Simulation summary

compound & symmetry & case & method & remark & result & observed \\
\hline
CuRbS$_{2}$Sb$_{2}$Se$_{2}$ & Cmcm, orthorhombic & - & r²SCAN+rVV10 & - & ΔE$_{f}$ -0.52 eV atom⁻¹ & - \\
Ba$_{2}$Be$_{2}$O$_{3}$Te & R32, rhombohedral & - & DFT (PBE) & - & magnetic moment per atom 0.00 μB/atom & - \\
ZrTiF6 & Fm-3m & - & r2SCAN meta-GGA & - & theoretical density 3.04 g/cm³; formation energy ΔE$_{cp}$ relative to the most competing phases 42 meV/atom; energy of cohesion 5.67 eV atom⁻¹ & - \\
Ca$_{2}$FeP$_{3}$Pt$_{7}$ & I$\bar{4}$m2, tetragonal & - & r2SCAN meta-GGA & - & theoretical density 12.23 g/cm³; formation energy ΔE$_{cp}$ relative to the most competing phases -4 meV/atom; energy of cohesion 5.40 eV atom⁻¹; total density of states (TDOS) at E$_{F}$ 0.38 per eV per atom & - \\
Br$_{6}$Cs$_{2}$NiPb & P$\bar{6}$m2, hexagonal & - & r2SCAN meta-GGA & - & maximum local magnetic moment 1.56 μB; saturation magnetisation μ_0M_s 0.00 T; energy gain of the FM state over the most stable alternative spin configuration -2 meV per magnetic atom & - \\
CoHg$_{2}$Pt$_{3}$Se$_{6}$ & P$\bar{3}$m1, trigonal & - & r2SCAN meta-GGA & the magnetic order is undecided & magnetic moment per atom 0.01 μB/atom & - \\
B$_{2}$ClLaO$_{4}$ & C2, monoclinic & gap: HSE06, wavelength: 589, thickness: 500 & r²SCAN with independent particles and HSE06's gap, at 589 nm & - & sub-direct-gap refractive index n(589 nm) 1.77; Δn at 589 nm (for hν < direct E$_{g}$) 0.043 & - \\
cubic cesium perchlorate & - & - & HSE06 hybrid DFT & - & calculated band-gap energy 7.39 eV & - \\
CsCuF$_{6}$Pd & C2/c, monoclinic & - & r2SCAN meta-GGA & - & calculated band-gap energy 0.60 eV & - \\
Cl$_{6}$LuRb$_{3}$ & R$\bar{3}$, rhombohedral & - & DFT (PBE) & - & V/N 38.1 Å3/atom & - \\
Be$_{13}$Hf$_{2}$Ni$_{4}$ & C2/m, monoclinic & - & r2SCAN meta-GGA & - & V/N 9.7 Å3/atom & - \\
HgPd$_{2}$Se$_{3}$ & P$\bar{3}$m1, trigonal & - & r²SCAN+rVV10 & - & ΔE$_{f}$ -0.38 eV atom⁻¹ & - \\
Al$_{3}$Cs$_{2}$F$_{13}$Rb$_{2}$ & P4/mmm, tetragonal & - & r2SCAN meta-GGA & - & theoretical density 4.14 g/cm³; formation energy ΔE$_{cp}$ relative to the most competing phases 40 meV/atom; energy of cohesion 4.81 eV atom⁻¹ & - \\
CsSc5S8 & C2/m & - & r2SCAN meta-GGA & - & magnetic moment per atom 0.00 μB/atom & - \\
Lu2Ti2O5Se2 & I4/mmm & - & HSE06 hybrid DFT & - & V/N 15.4 Å3/atom & - \\
cesium hexabromobismuthate(III) & I4/m, tetragonal & - & r²SCAN+rVV10 & - & theoretical density 4.11 g/cm³; formation energy ΔE$_{cp}$ relative to the most competing phases 62 meV/atom; energy of cohesion 2.95 eV atom⁻¹ & - \\
HgRb$_{2}$S$_{2}$ & I4/mmm, tetragonal & - & r2SCAN meta-GGA & - & calculated band-gap energy 2.40 eV & - \\
rutile-type manganese(II) fluoride & - & double counting: following, kelvin: 600 & PBEsol+DMFT at 600 K & - & proportion of states on the magnetic ions at the poorer edge of the DMFT band gap, defined as 0 if the gap is absent or set by a broad band 0.0 %; DMFT lasting moment m averaged over the Mn sites 4.9 μB & - \\
FeGeNa & P4/nmm, tetragonal & - & r2SCAN meta-GGA & - & ΔE$_{f}$ -0.03 eV atom⁻¹ & - \\
MoNa$_{4}$O$_{5}$ & C2/c, monoclinic & - & DFT (PBE) & - & magnetic moment per atom 0.00 μB/atom & - \\
silver copper sulfide & Pnma, orthorhombic & - & r2SCAN meta-GGA & - & theoretical density 6.90 g/cm³; formation energy ΔE$_{cp}$ relative to the most competing phases 67 meV/atom; energy of cohesion 3.36 eV atom⁻¹; total density of states (TDOS) at E$_{F}$ 0.02 per eV per atom & AgCuS (stromeyerite, Cmcm): density = 6.33 g/cm³ (calculated from X-ray cell) \\
nickel tetrafluoride & Cmce, orthorhombic & - & r²SCAN+U & - & V/N 11.4 Å3/atom & - \\
LaRu$_{3}$Si$_{2}$ & P6/mmm, hexagonal & - & r2SCAN meta-GGA & - & theoretical density 8.25 g/cm³; formation energy ΔE$_{cp}$ relative to the most competing phases 93 meV/atom; total density of states (TDOS) at E$_{F}$ 0.26 per eV per atom & - \\
NaFeO3 & Fddd & - & r²SCAN+U & - & V/N 11.1 Å3/atom & - \\